NaAgGa2Se4 [I-42m] / MACE-MPA-0 (machine-learned potential) / V/N 27 Å^3/atom